Computed values

crystal; space group; system; method; remark; result
MgHg3Se4; R3m, no. 160; -; r2SCAN meta-GGA; without LO-TO splitting; top optical phonon 283 cm⁻¹
CuAgBa2; R3m, no. 160; -1% isotropic strain within the (11-20) plane; MACE-MPA-0 (machine-learned potential); -; volume 40.0 Å³ per atom
Ga3P2Sb; I-4m2, no. 119; +0.8% isotropic strain within the (001) plane; PET-OMat-S (machine-learned potential); -; "energy relative to the unstrained cell 0.934 meV/atom; mean in-plane stress, positive in tension 0.776 GPa"
Ag5Pd; P2/m, no. 10; -; MS1; -; volume 16.5 Å³ per atom
SnAu2GeTe4; Fmm2, no. 42; at the lattice parameters of Ag2SnGeTe4; r2SCAN meta-GGA; -; density of states within about 0.2 eV of the Fermi level 0.085 states/eV per atom
Sn2GeSi; R3m, no. 160; -; PET-OMAD-S (machine-learned potential); -; "shear modulus (Hill average) 27.84 GPa; Young's modulus (Hill average) 71.30 GPa; elastic constant C11 96.22 GPa; elastic constant C12 35.91 GPa; elastic constant C13 30.29 GPa; elastic constant C33 101.7 GPa"
GaMn2AgTe4; I-42m, no. 121; -; optB88-vdW; not the ground state; net moment 1.24 μB per atom
LiAgGa2S4; I-4; -; DFT (PBEsol); -; static permittivity 8.8
SnGaCuSe4; I-4, no. 82; at the lattice parameters of CuAlSnSe4; PET-OMat-S (machine-learned potential); -; lowest optical phonon at the zone centre (negative if imaginary) 64.36 cm⁻¹
CaSbO2Cl; P21/m; -2% biaxial strain in the (001) plane; evGW@r²SCAN; -; calculated smallest direct gap 6.101 eV
AlGaNAs; P3m1, no. 156; under an applied pressure of 6 GPa; DFT-LDA; -; volume 15.2 Å³ per atom
CoNiCuSn2; P3m1; +2% biaxial strain in the (11-20) plane, other dimensions held; vdW-DF-cx; -; "density of states within about 0.2 eV of the Fermi level 0.642 states/eV per atom; energy relative to the unstrained cell 11.93 meV/atom; mean in-plane stress, positive in tension 5.407 GPa"
In3Zr5; Cmmm, no. 65; -; HSE06 hybrid DFT; -; lowest optical phonon at the zone centre (negative if imaginary) 39.56 cm⁻¹
TiNbCN; P-6m2, no. 187; -; LAK; -; volume 11.2 Å³ per atom
Al2Au2Sr; I4/mmm, no. 139; -; r2SCAN meta-GGA; -; energy of formation -0.70 eV per atom
Pd2Pt; Cmcm, no. 63; -4.5% strain applied along the [001] axis; rev-vdW-DF2; -; volume 15.1 Å³ per atom